Computed values

The reaction Si-O + HBr → Si-Br + H-O of one molecule with one Si-O bond in a-SiO2 (at one 1.61 Å bond picked as typical, with the attacked Si bonded to 4 O, and the leaving O to 2 Si at an angle of 158° to the bond) was studied in r²SCAN+rVV10 (remark: this method missed its lab check on reaction energies; a learned potential made the glass), where its energy of the product minus that of the free molecule plus the empty glass equals 1.26 eV. A Zn atom (bonded to 4 O at 1.93 to 2.08 Å) in indium zinc oxide (amorphous, 1 In per 3 Zn) (defect-free, quenched sample 1) was studied in r²SCAN with semicore states (remark: such values missed their lab check; a learned potential made the glass), where its zinc-67 quadrupolar coupling C_Q equals -20.7 MHz. Within LAK + Boltzmann transport with a constant mean free path, Ta2Si (I4/mcm, No. 140) (r2SCAN structure) (remark: not checked against measurements) is found to have a transverse ordinary magnetoresistance Δρ/ρ0 (three-axis mean, B × mean free path = 100 T·nm) of 2.3 %, a transverse ordinary magnetoresistance Δρ/ρ0 (three-axis mean, B × mean free path = 1000 T·nm) of 57 %, an orbital LMR at B × MFP = 100 T nm (mean of three axes) of 1.1 % and an orbital LMR at B × MFP = 1000 T nm (mean of three axes) of 19 %. Within optB88-vdW//rev-vdW-DF2, SiBr2CH3 adsorbed on Si-terminated tetragonal MoSi2(112) (remark: the same calculation in rev-vdW-DF2 missed its lab check; some starts fell apart, so it may be short-lived) is found to have a formation energy (gas-phase reference states: CH4, SiH4, HBr, H2) of -2.76 eV. Substitutional potassium on the zinc site in ZnO (net spin 1 μB at charge 0 and 0 μB at charge -1) was studied in HISS (remark: such values missed their lab check), where its vertical optical emission energy, conduction band to defect, charge 0 before capture equals 1.48 eV and its Franck-Condon photoionization energy for hole release from charge 0 equals 1.98 eV. The band of the Si-O stretch of O bonded to Hf and Si (mixed with the skeletal bend at Si bonded to three C and O; bend of OH bonded to two Hf; one mode per cell) at the reacting site after the step O-H* + SiMe3Cl → O-SiMe3* + HCl on hydroxylated monoclinic HfO2(-111), with 2.3 terminal OH and 2.3 bridging OH per nm² (1.3 nm² cell) was studied in PBEsol (remark: the product may have lower forms), where its average interatomic distance in the bonds that stretch equals 1.652 Å. Butanethiol adsorbed on molybdenum (110) surface with an ordered (2×1) oxygen adlayer in three-fold hollows at half-monolayer coverage (1.12 nm² cell, gas at 10 Pa) was studied in transition-state theory on optB88-vdW//r²SCAN+rVV10 (remark: not checked against measurements), where its log10 of the equilibrium fractional coverage by the intact molecule at 250 °C, ignoring reactions equals -0.9. Within LAK on r²SCAN geometries, an In atom (neighbours O at 2.09, 2.10, 2.11, 2.17 and 2.21 Å; nearest metal Ga at 3.07 Å; 2.34 Å from the defect) at an O vacancy (charge +1; the missing O was bonded to 4 In; nearest metals In at 1.9 Å, In at 2.1 Å, In at 2.3 Å, In at 2.5 Å and Ga at 3.4 Å) in amorphous In-Ga oxide (In:Ga = 2:1) (remark: a learned potential made the glass; it may ionize in a larger cell; this form is never the stable one in HSE06) is found to have an atomic s spin population ρs in the PAW sphere of 0.008 electrons, a p-orbital spin population in the atom's PAW sphere of 0.002 electrons and an atomic d spin population ρd within the PAW radius of 0.004 electrons. the V-on-W substitutional defect in freestanding 1L-WSe2 (2H, biaxial strain ε = +2%) was studied in dielectric-dependent range-separated hybrid r²SCAN (remark: such values missed their lab check), where its transition level ε(0/-1) measured from the VBM equals 0.96 eV, its transition level ε(0/-1) measured down from the CBM equals 1.33 eV and its absolute (0/-1) transition level (vacuum level = 0) equals -4.89 eV. Within transition-state theory on optB88-vdW//r²SCAN+rVV10, the reaction [C6H6N]* + WCl5 → Cl* + [C6H6N]WCl4 at a full inhibitor layer of aniline (bound by aniline + OH* → C6H6N* + H2O; 4.5 per nm²) on amorphous Al2O3 with 7.2 OH per nm² (1.11 nm² cell, gas at 10 Pa) (remark: not checked against measurements; one patch of a glass that a learned potential made; the slab has a lower form; the top may be a constrained point on the way into the layer; with estimated vibrations) is found to have an activation energy for reaction out of the adsorbed state from the Arrhenius equation at 400 °C of 2.59 eV, a log10 of the first-order rate constant for reaction of the adsorbed species, in s⁻¹, at 400 °C of -7.6, a log10 of the backward rate constant (s⁻¹) at 400 °C of -8.0 and a lg of the reactive collision probability at the surface at 400 °C of -20.9. Within optB88-vdW//rev-vdW-DF2, the reaction RuO(cod)* → RuO* + cod* on Ru(0001) (cod: 1,5-cyclooctadiene) (remark: this method puts whole depositions too far uphill) is found to have a reaction energy at infinite separation of the adsorbed species of 0.52 eV. Within r²SCAN+rVV10 with HSE06 band edges, substitutional germanium on the phosphorus site in ordered InAs0.25P0.75 (P-43m, No. 215) (an ordered alloy) (remark: not converged with the cell's size; this method missed its lab check) is found to have a transition level ε(0/-1) measured from the VBM of 0.21 eV and a transition level ε(0/-1) measured down from the CBM of 0.93 eV.